Computed values

Crystal  Space group  Functional  Result
Ba3V4(PO4)6  No. 4  r2SCAN+U  number of electrons in occupied 2p states per O atom 5.1; mean energy of the filled oxygen 2p states measured from the valence band edge -4.47 eV
Cu3Ag  No. 139  DFT-r2SCAN  number of electrons in occupied 3d states per Cu atom 9.8; barycentre of the filled part of the Cu 3d band referenced to the Fermi energy -2.77 eV; number of electrons in occupied 4d states per Ag atom 9.8; barycentre of the filled part of the Ag 4d band referenced to the Fermi energy -5.44 eV
Cu5IrCl12  No. 12  r2SCAN+U+rVV10  number of electrons in occupied 3d states per Cu atom 9.5; barycentre of the filled part of the Cu 3d band referenced to the Fermi energy -3.85 eV; number of electrons in occupied 5d states per Ir atom 7.4; barycentre of the filled part of the Ir 5d band referenced to the Fermi energy -2.91 eV; number of electrons in occupied 3p states per Cl atom 5.4; barycentre of the filled part of the Cl 3p band referenced to the Fermi energy -3.73 eV
La4P3Cl  Cmmm  r2SCAN+rVV10  number of electrons in occupied 5d states per La atom 2.0; barycentre of the filled part of the La 5d band referenced to the Fermi energy -2.89 eV; number of electrons in occupied 4f states per La atom 0.2; barycentre of the filled part of the La 4f band referenced to the Fermi energy -2.18 eV; number of electrons in occupied 3p states per P atom 3.8; barycentre of the filled part of the P 3p band referenced to the Fermi energy -2.59 eV
RbI3  Pnma  r2SCAN+rVV10  number of electrons in occupied 4p states per Rb atom 6.0; mean energy of the filled rubidium 4p states measured from the valence band edge -10.00 eV; number of electrons in occupied 5p states per I atom 5.2; mean energy of the filled iodine 5p states measured from the valence band edge -1.43 eV
Na3CoGa3O8  R-3m  r2SCAN+U  number of electrons in occupied 2p states per O atom 5.0; mean energy of the filled oxygen 2p states measured from the valence band edge -2.23 eV
ScZrFeRu  F-43m  DFT-r2SCAN  number of electrons in occupied 3d states per Sc atom 1.9; barycentre of the filled part of the Sc 3d band referenced to the Fermi energy -1.72 eV; number of electrons in occupied 4d states per Zr atom 3.1; barycentre of the filled part of the Zr 4d band referenced to the Fermi energy -2.05 eV; number of electrons in occupied 3d states per Fe atom 7.0; barycentre of the filled part of the Fe 3d band referenced to the Fermi energy -0.92 eV
Ni6SiTe2  No. 107  DFT-r2SCAN  number of electrons in occupied 3d states per Ni atom 8.9; barycentre of the filled part of the Ni 3d band referenced to the Fermi energy -2.11 eV; number of electrons in occupied 3p states per Si atom 3.1; barycentre of the filled part of the Si 3p band referenced to the Fermi energy -5.03 eV; number of electrons in occupied 5s states per Te atom 1.8; barycentre of the filled part of the Te 5s band referenced to the Fermi energy -12.64 eV
RbK2Tl3Br6  C2/m  r2SCAN+rVV10  number of electrons in occupied 4p states per Rb atom 6.0; mean energy of the filled rubidium 4p states measured from the valence band edge -9.45 eV; number of electrons in occupied 3p states per K atom 6.0; mean energy of the filled potassium 3p states measured from the valence band edge -12.23 eV; number of electrons in occupied 6s states per Tl atom 2.0; mean energy of the filled thallium 6s states measured from the valence band edge -3.29 eV
Cu3Ag2Au4  No. 12  DFT-r2SCAN  number of electrons in occupied 3d states per Cu atom 9.8; barycentre of the filled part of the Cu 3d band referenced to the Fermi energy -2.43 eV; number of electrons in occupied 4d states per Ag atom 9.9; barycentre of the filled part of the Ag 4d band referenced to the Fermi energy -4.84 eV; number of electrons in occupied 5d states per Au atom 9.8; barycentre of the filled part of the Au 5d band referenced to the Fermi energy -4.62 eV
ordered Nb5Sn1.5Ge1.5  No. 42  DFT-r2SCAN  number of electrons in occupied 4d states per Nb atom 4.3; barycentre of the filled part of the Nb 4d band referenced to the Fermi energy -2.24 eV; number of electrons in occupied 5s states per Sn atom 1.2; barycentre of the filled part of the Sn 5s band referenced to the Fermi energy -8.49 eV; number of electrons in occupied 5p states per Sn atom 2.8; barycentre of the filled part of the Sn 5p band referenced to the Fermi energy -3.37 eV
Eu3S2F4  I4/mmm  DFT-r2SCAN  number of electrons in occupied 2p states per F atom 5.5; barycentre of the filled part of the F 2p band referenced to the Fermi energy -5.50 eV
BaN  No. 12  r2SCAN+rVV10  number of electrons in occupied 5p states per Ba atom 5.9; barycentre of the filled part of the Ba 5p band referenced to the Fermi energy -13.78 eV; number of electrons in occupied 2p states per N atom 3.8; barycentre of the filled part of the N 2p band referenced to the Fermi energy -4.46 eV
In2Nb3F9  No. 12  DFT-r2SCAN  number of electrons in occupied 2p states per F atom 5.5; mean energy of the filled fluorine 2p states measured from the valence band edge -6.69 eV
Rb3YAc2Te6  No. 12  r2SCAN+rVV10  number of electrons in occupied 4p states per Rb atom 6.0; mean energy of the filled rubidium 4p states measured from the valence band edge -10.75 eV; number of electrons in occupied 4d states per Y atom 1.7; number of electrons in occupied 6d states per Ac atom 1.8; number of electrons in occupied 5f states per Ac atom 0.4; mean energy of the filled actinium 5f states measured from the valence band edge -1.99 eV
La4CoSn  No. 12  DFT-r2SCAN  number of electrons in occupied 5s states per Sn atom 1.4; barycentre of the filled part of the Sn 5s band referenced to the Fermi energy -7.09 eV; number of electrons in occupied 5p states per Sn atom 2.9; barycentre of the filled part of the Sn 5p band referenced to the Fermi energy -1.83 eV
YTiNbO6  P21/c  DFT-r2SCAN  number of electrons in occupied 4d states per Y atom 1.1; mean energy of the filled yttrium 4d states measured from the valence band edge -2.65 eV; number of electrons in occupied 3d states per Ti atom 1.9; mean energy of the filled titanium 3d states measured from the valence band edge -2.71 eV; number of electrons in occupied 4d states per Nb atom 2.5; mean energy of the filled niobium 4d states measured from the valence band edge -3.57 eV
RhIrZn2  No. 225  DFT-r2SCAN  number of electrons in occupied 4d states per Rh atom 8.7; barycentre of the filled part of the Rh 4d band referenced to the Fermi energy -1.98 eV; number of electrons in occupied 5d states per Ir atom 8.5; barycentre of the filled part of the Ir 5d band referenced to the Fermi energy -2.12 eV; number of electrons in occupied 3d states per Zn atom 10; barycentre of the filled part of the Zn 3d band referenced to the Fermi energy -6.70 eV
ScMnGe  No. 189  DFT-r2SCAN  number of electrons in occupied 3d states per Sc atom 1.9; barycentre of the filled part of the Sc 3d band referenced to the Fermi energy -2.11 eV; number of electrons in occupied 3d states per Mn atom 5.6; barycentre of the filled part of the Mn 3d band referenced to the Fermi energy -3.07 eV; number of electrons in occupied 4s states per Ge atom 1.4; barycentre of the filled part of the Ge 4s band referenced to the Fermi energy -9.33 eV
RbAcNb2O7  No. 123  DFT-r2SCAN  number of electrons in occupied 4d states per Nb atom 2.5; mean energy of the filled niobium 4d states measured from the valence band edge -3.79 eV; number of electrons in occupied 2p states per O atom 4.8; mean energy of the filled oxygen 2p states measured from the valence band edge -2.34 eV
La3Pd2Al9  No. 71  DFT-r2SCAN  number of electrons in occupied 5d states per La atom 2.4; barycentre of the filled part of the La 5d band referenced to the Fermi energy -2.24 eV; number of electrons in occupied 4f states per La atom 0.1; barycentre of the filled part of the La 4f band referenced to the Fermi energy -1.71 eV; number of electrons in occupied 4d states per Pd atom 9.3; barycentre of the filled part of the Pd 4d band referenced to the Fermi energy -3.69 eV
C26H26Br2CuN6O2S2  No. 2  r2SCAN+rVV10  number of electrons in occupied 2p states per N atom 3.4; mean energy of the filled nitrogen 2p states measured from the valence band edge -6.02 eV; number of electrons in occupied 1s states per H atom 0.6; mean energy of the filled hydrogen 1s states measured from the valence band edge -6.46 eV; number of electrons in occupied 3d states per Cu atom 9.3; mean energy of the filled copper 3d states measured from the valence band edge -2.74 eV
Ta4FePt  No. 124  DFT-r2SCAN  number of electrons in occupied 5d states per Ta atom 4.0; barycentre of the filled part of the Ta 5d band referenced to the Fermi energy -2.16 eV; number of electrons in occupied 3d states per Fe atom 6.8; barycentre of the filled part of the Fe 3d band referenced to the Fermi energy -2.42 eV; number of electrons in occupied 5d states per Pt atom 8.7; barycentre of the filled part of the Pt 5d band referenced to the Fermi energy -4.82 eV
filled skutterudite LaCo4P12  -  DFT-r2SCAN  number of electrons in occupied 5d states per La atom 2.3; barycentre of the filled part of the La 5d band referenced to the Fermi energy -5.82 eV; number of electrons in occupied 4f states per La atom 0.4; barycentre of the filled part of the La 4f band referenced to the Fermi energy -2.81 eV; number of electrons in occupied 3d states per Co atom 7.9; barycentre of the filled part of the Co 3d band referenced to the Fermi energy -3.07 eV